Computed values

We ran LDA+U on a (110) slab of Ca2Ti2SnO8 in C2/m, #12 (slab thickness = 5.3 Å) (remark: doubtful: it includes the strain energy of another functional's geometry) and found that its surface energy is 1.22 J/m2.
When the (110) surface of ZnAl in P4/mmm (6.0 Å film) is calculated with SOGGA (remark: doubtful: it includes the strain energy of another functional's geometry), the surface energy is 1.22 J/m2.
When a (100) slab of TaNb2Ru5 in Pbam, #55 (slab thickness = 10.8 Å) is calculated with LDA (remark: doubtful: it includes the strain energy of another functional's geometry), the surface energy is 3.39 J/m2.
We ran PET-OMat-S (machine-learned potential) on a (11-20) slab of BaAgBi in P-6m2, #187 (slab thickness = 7.3 Å) and found that its surface energy is 0.50 J/m2.
When the (10-10) surface of NiAl5 in P-3m1 (4.9 Å film) is calculated with PBEsol, the surface energy is 1.15 J/m2.
We ran PBEsol on a (101) slab of NbRu5Al4 in P4/mmm, #123 (slab thickness = 8.9 Å) and found that its surface energy is 2.84 J/m2.
When the (10-11) surface of TaCo6Ge6 in P6/mmm (3.7 Å film) is calculated with PET-OMat-S (machine-learned potential), the surface energy is 1.28 J/m2.
When a (100) slab of K2CdGeSe4 in I-4, #82 (slab thickness = 11.3 Å) is calculated with r2SCAN+rVV10, the surface energy is 0.35 J/m2.
When the (110) surface of CaLa in P4/nmm (7.9 Å film) is calculated with MACE-MPA-0 (machine-learned potential), the surface energy is 0.55 J/m2.
When a (001) slab of NbNi4P2 in P42/mnm, #136 (slab thickness = 8.8 Å) is calculated with r2SCAN, the surface energy is 2.21 J/m2.
We ran HSE06 on a (11-20) slab of Mg2Ni3In in P63/mmc, #194 (slab thickness = 7.6 Å) (remark: doubtful: it includes the strain energy of another functional's geometry) and found that its surface energy is 1.26 J/m2.
When a (10-10) slab of Zr3PtPd2Al3 in P-62m, #189 (slab thickness = 17.9 Å) is calculated with WC (remark: doubtful: it includes the strain energy of another functional's geometry), the surface energy is 2.15 J/m2.